| formula | symmetry | system | functional | remark | enthalpy of formation [eV per atom] |
|---|---|---|---|---|---|
| CS$_2$V$_2$ | P$\bar{3}$m1, No. 164 | - | PET-OMat-S (machine-learned potential) | doubtful: it includes the strain energy of another functional's geometry | -0.8 |
| Al$_2$Ru$_3$Ti | P4/mmm, No. 123 | - | DFT-LDA | doubtful: it includes the strain energy of another functional's geometry | -0.7 |
| C$_3$Ta$_2$Ti$_2$ | C2/m, No. 12 | - | r2SCAN meta-GGA | - | -0.9 |
| In$_3$LuNi$_3$Y$_2$ | Amm2, No. 38 | - | MACE-MPA-0 (machine-learned potential) | - | -0.5 |
| NiPtSc$_2$Zn$_4$ | Amm2, No. 38 | - | HSE06 hybrid DFT | - | -0.6 |
| Au$_3$SnTa$_{12}$ | Fm$\bar{3}$, No. 202 | - | optB88-vdW | doubtful: it includes the strain energy of another functional's geometry | 0.0 |
| Br$_6$K$_2$V | Fm$\bar{3}$m, No. 225 | - | r²SCAN+D3(BJ)-ATM | - | -1.6 |
| CaGe$_4$In$_2$Ir$_4$ | I$\bar{4}$2m, No. 121 | - | vdW-DF3-opt1 | doubtful: it includes the strain energy of another functional's geometry | -0.5 |
| Al$_2$LiPd$_6$Pt$_3$ | C2/m, No. 12 | - | r²SCAN+SOC | - | -0.5 |
| ordered In$_{0.75}$Ga$_{0.25}$Se | Cm, No. 8 | 2D form, layer count 1 | rVV10 | - | -0.4 |
| Ag$_2$MgS$_2$SiTe$_2$ | C2, No. 5 | - | DFT (PBEsol) | - | -0.4 |
| ordered Mg$_{0.2}$Zn$_{0.8}$Pt | P4/mmm, No. 123 | - | r2SCAN meta-GGA | - | -0.7 |
| AuBiOS | Cmme | - | r²SCAN+D4 | doubtful: it includes the strain energy of another functional's geometry | -0.8 |
| La2CoAlO6 | R-3 | - | r²SCAN+rVV10 | - | -3.2 |
| TiWN | I41md | - | DFT (PBEsol) | - | -0.9 |
| ordered InP$_{0.8}$As$_{0.2}$ | I$\bar{4}$, No. 82 | - | DFT (PBEsol) | - | -0.2 |
| TiPt2Cu | P4/mmm | - | optB88-vdW | doubtful: it includes the strain energy of another functional's geometry | -0.7 |
| As$_3$P$_2$SbY$_6$ | C2/m, No. 12 | - | PET-OMat-S (machine-learned potential) | - | -1.5 |
| Mg$_2$Pb$_3$S$_3$Se$_2$ | R3m, No. 160 | - | HSE06 hybrid DFT | - | -0.9 |
| InPd4Bi2Sb | Imm2 | - | vdW-DF-cx | doubtful: it includes the strain energy of another functional's geometry | -0.3 |
| Ca$_5$Pt$_2$ | C2/c, No. 15 | - | DFT (PBEsol) | - | -0.7 |
| CdPbSeSn$_2$Te$_3$ | Pmmm, No. 47 | - | HSE06 hybrid DFT | doubtful: it includes the strain energy of another functional's geometry | -0.4 |
| NbSe$_4$Zr | P2/m, No. 10 | 2D form, layer count 1 | HSE06+D3(BJ) | doubtful: it includes the strain energy of another functional's geometry | -1.0 |
| MnCo3Ga2 | Cmmm | - | r2SCAN meta-GGA | doubtful | -0.2 |
| ordered AgBr$_{0.5}$Cl$_{1.5}$ | Pm, No. 6 | - | PET-OMat-S (machine-learned potential) | doubtful: it includes the strain energy of another functional's geometry | -0.5 |
| Zr6NbRh5 | Immm | - | PET-OMat-S (machine-learned potential) | - | -0.7 |
| AgAuCaPd | I$\bar{4}$m2, No. 119 | - | HSE06 hybrid DFT | doubtful: it includes the strain energy of another functional's geometry | -0.5 |
| Fe$_3$NiPt$_2$ | C2/m, No. 12 | - | r2SCAN meta-GGA | - | -0.2 |
| molybdenum triselenide | Cmcm, No. 63 | - | r²SCAN+rVV10 | - | -0.1 |
| Sr3Al2Ge2 | Immm | - | HSE06 hybrid DFT | doubtful: it includes the strain energy of another functional's geometry | -0.5 |
| Al$_2$S$_2$Se | C2/m, No. 12 | - | r²SCAN+D3(BJ) | - | -1.2 |
| Au$_{12}$InSb$_3$ | Fmm2, No. 42 | - | r2SCAN meta-GGA | - | 0.0 |